According to r2SCAN-D4/SMD//B3LYP-D4, the aqueous oxidation of the Si-Si bond of Si(NH2)3-SiH3 (a cluster model of silicon-rich nitride) by peracetic acid (3 further explicit waters, etchant at 1 mol/L, multistep oxidation) (remark: this method missed its lab check) has a complexation free energy at 25 °C (reactant complex minus separated reactants) of 8.3 kJ mol⁻¹, a G_rel of the 1st TS (forming Si–O bond, 25 °C, zero at separated reactants) of 31.3 kJ mol⁻¹, a Gibbs energy of the addition intermediate at 25 °C measured from the isolated reactants of -31.7 kJ mol⁻¹, a G(TS2) − G(separated reactants), 2 Si–O bonds form, Si–Si breaks, O–O breaks, 25 °C of -35.4 kJ mol⁻¹ and a free energy of the product complex with respect to the isolated reactants at 25 °C of -597.6 kJ mol⁻¹.
At the PBE0-D3(BJ)/SMD//B3LYP-D4 level, the aqueous oxidation of the Si-C bond of Si(OSiH3)(OH)2-CH3 (a cluster model of a low-k organosilicate) by peracetic acid (3 further explicit waters, etchant at 1 mol/L, multistep oxidation) (remark: this method missed its lab check) shows a complexation free energy at 25 °C (reactant complex minus separated reactants) of 14.1 kJ mol⁻¹, a free energy of activation from the separated reactants to the first transition state at 25 °C (Si–O bond formation with 4 hydrogen transfers) of 103.1 kJ mol⁻¹, a Gibbs energy of the addition intermediate at 25 °C measured from the isolated reactants of 64.3 kJ mol⁻¹, a Gibbs energy of the second transition state relative to the separated reactants (C-O forms, Si-C breaks, O-O breaks and 3 H transfers, 25 °C) of 138.2 kJ/mol and a free energy of the product complex with respect to the isolated reactants at 25 °C of -319.1 kJ mol⁻¹.
At the PBE0-D3(BJ)/SMD//B3LYP-D4 level, the aqueous cleavage of the Zr-O bond of ZrF3-OZr(OH)3 (a cluster model of ZrO2) by H3PO4 (3 further explicit waters, etchant at 1 mol/L, a path on which the metal first binds the new group) (remark: this method missed its lab check; includes the metal's uptake of water; the metal may hold too few waters; forms with a further bridge, which can be much lower, were left out) shows a complexation free energy at 25 °C (reactant complex minus separated reactants) of -88.2 kJ mol⁻¹, a G_rel of the 1st TS (forming Zr–O bond, 25 °C, zero at separated reactants) of -71.9 kJ mol⁻¹ and a Gibbs free energy change from the isolated reactants to the second transition state (hydrogen transfer) at 25 °C of -91.0 kJ mol⁻¹.
According to PBE0-D3(BJ)/SMD//B3LYP-D4, the aqueous hydrolysis of the Si–H bond of Si(OSiH3)2(SiH3)–H with the help of NH3 (Si native oxide model cluster) (3 further explicit waters, etchant at 1 mol/L, associative path) (remark: this method missed its lab check) has a complexation free energy at 25 °C (reactant complex minus separated reactants) of 32.9 kJ mol⁻¹, a ΔG‡(TS1) vs. separated reactants (Si–O formation + H transfer, 25 °C) of 44.8 kJ mol⁻¹, a Gibbs energy of the addition intermediate at 25 °C measured from the isolated reactants of 27.7 kJ mol⁻¹, a free energy of the Si–H cleavage/H-transfer transition state TS2 at 25 °C relative to the reactants at infinite separation of 54.4 kJ mol⁻¹ and a free energy of the product complex with respect to the isolated reactants at 25 °C of -75.7 kJ mol⁻¹.
According to LC-ωPBE-D3(BJ)/SMD//B3LYP-D4, the aqueous oxidation of the Si-Si bond of Si(OH)3-SiH2CH3 (a cluster model of carbon-doped silicon) by HO2⁻ (3 further explicit waters, etchant at 1 mol/L, multistep oxidation) (remark: this method missed its lab check) has a complexation free energy at 25 °C (reactant complex minus separated reactants) of -10.0 kJ mol⁻¹, a G_rel of the 1st TS (forming Si–O bond, 25 °C, zero at separated reactants) of 36.0 kJ mol⁻¹, a Gibbs energy of the addition intermediate at 25 °C measured from the isolated reactants of 15.0 kJ mol⁻¹, a G_rel of TS2 (Si–O formation + Si–Si scission + O–O scission + H transfer, 25 °C, zero at isolated reactants) of 53.5 kJ mol⁻¹ and a free energy of the product complex with respect to the isolated reactants at 25 °C of -558.6 kJ mol⁻¹.
At the LC-ωPBE-D3(BJ)/SMD//B3LYP-D4 level, the Ge-H bond cleavage of cluster Ge(GeH3)3-H (Ge model) by H2O(aq) helped by H3PO4 (3 further explicit waters, etchant at 1 mol/L, direct path with no adduct) (remark: this method missed its lab check) shows a complexation free energy at 25 °C (reactant complex minus separated reactants) of 23.1 kJ mol⁻¹, a ΔG‡ vs. separated reactants (Ge–O formation, Ge–H cleavage, 3 H transfers, 25 °C) of 157.2 kJ mol⁻¹ and a free energy of the product complex with respect to the isolated reactants at 25 °C of 31.5 kJ mol⁻¹.